1. ZrTiSe3Te [Pm], sheet, 3 layers: LDA (remark: doubtful: differences from other cells or methods may come from unequal k-meshes, smearings or other settings) DOS near E_F (about ±0.2 eV) 0.268 states/eV per atom
2. MgI2O6 [P2_1], substitutional F impurity at the O site (FO) (site 1 of 6), 8.33% F: HSE03 calculated energy separation between the highest filled and lowest empty states 1.654 eV, net spin magnetisation per cell 1 μB, maximum spin magnetic moment on a single atom 0.411 μB
3. Hf2GeSiO8 [I-4]: GGA-PBEsol lattice constant a 4.803 angstrom, c 10.45 angstrom
4. CdZn5S3Te3 [P3m1]: LDA lattice constant a 4.033 angstrom, c 20.09 angstrom
5. K2AgAuO4 [P-1]: GGA-PBEsol average distance from Au to its 4 nearest neighbors 2.006 angstrom
6. zinc blende BeS: r²SCAN lattice constant a 4.869 angstrom; vs lab value: a = 4.86 Å (sphalerite, powder)
7. K2TiF6 [P-3m1]: PET-MAD-S 1.6 (machine-learned potential) ΔH_f -3.6 eV per atom
8. K2Sn2AsSb [P3m1], (11-20) slab, 6.5 Å film: PBE0@PBE calculated bandgap 1.4 eV
9. Cs2AgInBr3Cl3 [Fmm2]: WC (remark: doubtful: the gap is so narrow that the bands may be inverted) directionally averaged hole effective mass (harmonic mean) 0.497 m_0
10. Hg2PbSn [Cmmm]: GGA-PBEsol average distance from Hg to its 12 nearest neighbors 3.376 angstrom
11. WGeSi [I4mm], (100) slab, 6.5 Å film: GGA-PBE WF 4.8 eV
12. W3MoS8 [Pmm2], substitutional Br impurity at the S site (BrS) (site 1 of 4), 1 in 16: optB88-vdW (remark: doubtful: it includes the strain energy of another functional's geometry) energy of substitution 1.9 eV
13. In2SbI [P6_3mc], sheet, 1 layer: LDA (remark: doubtful: it includes the strain energy of another functional's geometry) ΔH_f -0.1 eV per atom
14. wurtzite CdTe: optB88-vdW ΔH_f -0.4 eV per atom; vs lab value: CdTe (F-43m): formation enthalpy = -24.3 kcal/mol (298 K)
15. omega-phase Ti, (10-10) slab, 6.6 Å film: GGA-PBE average nearest-neighbor distance 2.592 angstrom, slab thickness between the outermost nuclei 4.894 angstrom, shortest interatomic distance d_min 2.533 angstrom
16. cotunnite-type BaCl2: LAK calculated min. direct gap 5.667 eV
17. CuPt-ordered Ga2AsSb: SCAN (remark: doubtful) DOS near E_F (about ±0.4 eV) 0.030 states/eV per atom
18. Sc2GaAlN4 [P4/mmm], (110) surface, 4.3 Å film: SCAN calculated min. direct gap 0.702 eV
19. TaNb2CN2 [Immm]: LDA average volume per atom 11 Å^3/atom
20. Rb4IrAuC4 [P-3m1], (11-20) slab, 8.3 Å film: GGA-PBE IP 2.2 eV
21. TaNbRu5Co [Immm]: r²SCAN DOS near E_F (about ±0.4 eV) 1.062 states/eV per atom
22. Hg4CdSeTe4 [R3m], (11-20) surface, 4.6 Å film: r²SCAN+rVV10 calculated bandgap 1.6 eV
23. NiRu [R-3m], (11-20) surface, 7.9 Å film: WC DOS near E_F (about ±0.2 eV) 1.843 states/eV per atom
24. Cu2InAlO4 [C2/m], (010) slab, 6.2 Å film: GGA-PBE electron affinity χ 4.4 eV
25. HfZrSe2Te2 [Pm], sheet, 1 layer: optB88-vdW DOS near E_F (about ±0.2 eV) 0.149 states/eV per atom
26. PbGe [F-43m], neutral Ge vacancy (VGe), 32-atom cell: GGA-PBE DOS near E_F (about ±0.4 eV) 0.368 states/eV per atom
27. SrAuSi3 [I4mm], (100) slab, 6.7 Å film: SevenNet-l3i5 (machine-learned potential) γ_surf 0.5 J m-2
28. 3C-Ag, (111) slab, 7.2 Å film: GGA-PBE average nearest-neighbor distance 2.910 angstrom, slab thickness between the outermost nuclei 4.734 angstrom, shortest interatomic distance d_min 2.910 angstrom
29. ZrSnSe4, Sb substituting for Sn in a sheet, 1 in 6: GGA-PBE (remark: doubtful: it includes the strain energy of another functional's geometry) energy of substitution 0.2 eV
30. InGa2Sb3 [Imm2], (100) slab, 4.4 Å film: GGA-PBEsol γ_surf 0.4 J m-2
31. Y4AsO4Cl [P2/m]: LDA (remark: doubtful: it includes the strain energy of another functional's geometry) ΔH_f -3.3 eV per atom
32. LiC [Immm], (010) slab, 9.6 Å film: GGA-PBE (remark: doubtful: it includes the strain energy of another functional's geometry) γ_surf 0.9 J m-2